Si(100)-(2×1) with every dimer capped by one OH and one H, the OH groups aligned on one side of the row, surface Si atom (bonded to H and 2 Si, and to S of the adsorbate; 1.4 Å below the adsorbate-free surface's top heavy atom) beside adsorbed atomic S, areal coverage of 0.85 per square nanometer | PBEsol ΔSCF on r²SCAN+rVV10 geometries (remark: its lab check passed, but had no case like this; a bond of the surface opens) | Si 2p3/2 core ionization energy (relative to the vacuum level of the surface with no adsorbate, calibrated using one experimental peak) 104.48 eV | Si 2p3/2 relative binding energy (substrate line set to zero) 0.77 eV
clean NiSi(010) slab (Miller indices referred to the Pnma cell with b shortest), surface Si atom (bonded to 4 Ni and Si, and to F of the adsorbate; 0.1 Å above the adsorbate-free surface's top heavy atom) beside adsorbed atomic F, areal coverage of 0.89 per square nanometer | r²SCAN ΔSCF on r²SCAN+rVV10 geometries (remark: its lab check passed, but had no case like this; the thin slab distorts; the surface is metastable, as it has a lower form) | Fermi-referenced Si 2p3/2 XPS binding energy calibrated to a single measured peak 100.06 eV | Si 2p3/2 relative binding energy (substrate line set to zero) 0.50 eV | ΔBE_initial(Si 2p3/2) vs. substrate peak 0.21 eV | final-state contribution to the Si 2p3/2 core-level shift relative to the substrate peak 0.29 eV
Si0.5Ge0.5(100) slab with one Si-bound OH and one Ge-bound H per dimer, alternating between the two sides of the row, surface Si atom (bonded to 3 Ge, and to O of the adsorbate; 2.8 Å below the adsorbate-free surface's top heavy atom) beside reacted H2O2 (split into O (on Si), OH (on Si) and H2O (with OH from the slab, with no bond to the surface)), areal coverage of 0.82 per square nanometer | r²SCAN ΔSCF on r²SCAN+rVV10 geometries (remark: one random arrangement of the alloy; other products may be lower) | Si 2p3/2 core ionization energy (relative to the vacuum level of the surface with no adsorbate, calibrated using one experimental peak) 104.55 eV | Si 2p3/2 relative binding energy (substrate line set to zero) 0.92 eV | ΔBE_initial(Si 2p3/2) vs. substrate peak 0.62 eV | final-state contribution to the Si 2p3/2 core-level shift relative to the substrate peak 0.30 eV
clean NiAl(110), Si atom (in H7NSi3; bonded to 2 H and N, and to Ni of the surface) of reacted trisilylamine (split into H7NSi3 (on Al and Ni) and 2 × H (on Ni)), areal coverage of 1.08 per square nanometer | RPBE ΔSCF on r²SCAN+rVV10 geometries (remark: its lab check passed, but had no case like this; other products may be lower) | Fermi-referenced Si 2p3/2 XPS binding energy calibrated to a single measured peak 100.28 eV
trimethylsilylated α-cristobalite SiO2(101) (2.4 OSiMe3/nm², 2.4 OH/nm²), surface Si atom (bonded to O and 2 C, and to O of the adsorbate; 1.4 Å below the adsorbate-free surface's top heavy atom) beside reacted CF3COOH (turned into C3H4F3O2 (with CH3 from the slab, on Si)), areal coverage of 0.61 per square nanometer | r²SCAN ΔSCF on r²SCAN+rVV10 geometries (remark: its lab check passed, but had no case like this; one of several forms of this termination; other products may be lower) | Si 2p3/2 core ionization energy (relative to the vacuum level of the surface with no adsorbate, calibrated using one experimental peak) 106.47 eV | Si 2p3/2 relative binding energy (substrate line set to zero) -1.37 eV | ΔBE_initial(Si 2p3/2) vs. substrate peak -1.17 eV | final-state contribution to the Si 2p3/2 core-level shift relative to the substrate peak -0.20 eV
CoSi2(111) (bare, Si-Co-Si termination), surface Si atom (bonded to 3 Co and 3 Si, and to F of the adsorbate; level with the adsorbate-free surface's top heavy atom) beside reacted BF3 (split into BF2 (on Co) and F (on Si)), areal coverage of 0.91 per square nanometer | RPBE ΔSCF on r²SCAN+rVV10 geometries (remark: its lab check passed, but had no case like this; other products may be lower) | Fermi-referenced Si 2p3/2 XPS binding energy calibrated to a single measured peak 99.78 eV | Si 2p3/2 relative binding energy (substrate line set to zero) 0.29 eV
4H-SiC(0001), with one OH on each top Si atom, Si atom (in C3H9Si; bonded to 3 C, and to O of the surface) of the adsorbed product of the step O-H* + SiMe3(NMe2) → O-SiMe3* + HNMe2, coverage 1.02 per nm² | r²SCAN ΔSCF on r²SCAN+rVV10 geometries (remark: its lab check passed, but had no case like this; an idealized termination; the product may have lower forms) | Si 2p3/2 core ionization energy (relative to the vacuum level of the surface with no adsorbate, calibrated using one experimental peak) 105.75 eV | Si 2p3/2 relative binding energy (substrate line set to zero) 0.42 eV | ΔBE_initial(Si 2p3/2) vs. substrate peak -0.73 eV | final-state contribution to the Si 2p3/2 core-level shift relative to the substrate peak 1.15 eV
β-Si3N4(0001) with 6.0 Cl and 6.0 NH per nm², surface Si atom (bonded to 4 N; 3.2 Å below the surface's top heavy atom; one of 9 alike) | r²SCAN ΔSCF on r²SCAN+rVV10 geometries (remark: its lab check passed, but had no case like this) | Si 2p3/2 ionization potential (IP, relative to vacuum, aligned to one experimental line) 106.93 eV